Calculated properties

r2SCAN run on Al2LiH7 [No. 15] finished: E_form = -0.16 eV atom⁻¹
r2SCAN+U run on clinopyroxene MnCaSi2O6 finished: net magnetic moment μ = 0.00 Bohr magnetons per atom
a photovoltaic cell's simulation (drift-diffusion, with HSE06's gap and AMSET on r2SCAN's bands) run on Mg2TeSe [No. 115], light: 405, lifetime: 1, gap: HSE06, bands: semilocal finished: PCE under a 405 nm laser = 55.6 %, Voc under 405 nm laser irradiation = 2.13 V, short-circuit current per unit incident power under 405 nm laser illumination = 313 mA/W, FF under 405 nm laser irradiation = 83 %
PBEsol+DMFT at 600 K with a fixed double counting run on Ni15Co8B6 [No. 225], double counting: fixed, bands: pbesol, kelvin: 600 finished: magnetic-ion character at the poorer band edge in DMFT, set to 0 if gapless or if a wide band determines the gap = 0.00 %
r2SCAN run on AuMgYO3 [No. 12] finished: mean atomic volume = 16.7 Å3/atom
r2SCAN run on Ca2TiSe4 [Pbam] finished: E_form = -1.78 eV atom⁻¹
r2SCAN run on SnRhNa2O6 [No. 14] finished: calculated density = 5.36 g/cc, ΔE vs. competing phases = 163 meV atom⁻¹, cohesive energy = 4.07 eV atom⁻¹
r2SCAN run on Ga4YN5 [No. 31] finished: E_form = -0.88 eV atom⁻¹
r2SCAN run on Co2SbTe [No. 187], (10-11) facet finished: surface energy per unit area = 0.79 J m⁻²
r2SCAN+rVV10 run on GaMoTe2 [C2/m] finished: E_form = -0.29 eV atom⁻¹
HSE06 run on V2CrO5 [No. 9] finished: highest magnetic moment on any atom = 2.41 μ_B, μ0M = 0.00 T, min(E_non-FM) − EFM = -7 meV per magnetic atom
r2SCAN run on Mn3LiN [No. 221] finished: calculated density = 4.93 g/cc, ΔE vs. competing phases = 92 meV atom⁻¹, cohesive energy = 3.48 eV atom⁻¹, N(EF) = 0.47 per eV per atom
r2SCAN run on Ru2Ca5N6 [No. 15] finished: shear modulus = 48 GPa, Young's modulus = 123 GPa
r2SCAN run on Ti3ZrC2 [No. 164] (remark: the magnetic order is undecided) finished: highest magnetic moment on any atom = 0.05 μ_B, μ0M = 0.06 T, magnitude of the spin polarisation of the Fermi-level density of states = 8 %
r2SCAN run on Mn3MoSm2Ge4 [No. 21], (130) facet finished: surface energy per unit area = 1.30 J m⁻²
r2SCAN+rVV10 run on CuNbSiSb [No. 3] finished: calculated density = 6.85 g/cc, ΔE vs. competing phases = 83 meV atom⁻¹, cohesive energy = 4.95 eV atom⁻¹, N(EF) = 0.27 per eV per atom